First-principles data

Compound, Symmetry, Case, Method, Remark, Energy of formation [eV]
PtGaGe, F-43m, "Va_Ga⁰ defect, 24-atom supercell, referenced to the pure elements", r²SCAN, doubtful, 1.58
In3Ga3Al2As8, R3m, "In_Ga⁰ defect (site 1 of 3), 64-atom supercell, referenced to the pure elements", r²SCAN, -, 0.12
LaRuSn, C2/m, "Ru_i⁰ defect, 36-atom supercell, referenced to the pure elements", r²SCAN, -, 1.98
Ti2PtNiCu2Al2, P-4m2, "Al_Ni⁰ defect, 32-atom supercell, referenced to the pure elements", GGA-PBEsol, -, 1.28
Mg5Pd4In4, P-1, "neutral B interstitial, 26-atom cell, from the pure elements", HSE, doubtful: it includes the strain energy of another functional's geometry, 2.58
ZrNb5N6, P-6m2, "Va_Nb⁰ defect (site 3 of 3), 48-atom supercell, referenced to the pure elements", GGA-PBEsol, -, 2.66
cubic RbK₂IrH₆ (rubidium potassium iridium hydride), Fm3̄m, "neutral rubidium antisite on the potassium site, 30-site supercell, all Δμ = 0 relative to the elemental phases", DFT-LDA, doubtful: it includes the strain energy of another functional's geometry, -0.08
InGa2N2As, Imm2, "Va_Ga⁰ defect (next to 2 N), 30-atom supercell, referenced to the pure elements", PET-OMat-S (machine-learned potential), -, 0.42
Ti2V8GeSi5, P1, "Va_Ti⁰ defect, 32-atom supercell, referenced to the pure elements", r2SCAN+SOC, doubtful: it includes the strain energy of another functional's geometry, 1.52
CaPbTi2O6, Amm2, "Va_O⁰ defect (site 1 of 4), 30-atom supercell, referenced to the pure elements", SCAN+rVV10, doubtful: it includes the strain energy of another functional's geometry, 6.25
MgZn3Si2O8, C2, "neutral Zn vacancy (site 2 of 2), 28-atom cell, from the pure elements", DFT-LDA, doubtful: it includes the strain energy of another functional's geometry, 7.07
ScIrBi, F-43m, "Ar_i⁰ defect, 24-atom supercell, referenced to the pure elements", MS0, doubtful: it includes the strain energy of another functional's geometry, 4.50
Sr2MgPd4Si3, P-4m2, "neutral Si interstitial, 40-atom cell, from the pure elements", SevenNet-l3i5 (machine-learned potential), -, 1.31
Rb3NbSe3Te, R3m, "Va_Nb⁰ defect, 32-atom supercell, referenced to the pure elements", GGA-PBEsol, -, 3.36
Ga5AlN2P4, Cm, "P_Ga⁰ defect (site 1 of 5), 36-atom supercell, referenced to the pure elements", r2SCAN+SOC, doubtful: it includes the strain energy of another functional's geometry, 2.91
La2Ir4CuSi3, P-4m2, "O_i⁰ defect, 30-atom supercell, referenced to the pure elements", HSE, doubtful: it includes the strain energy of another functional's geometry, -2.04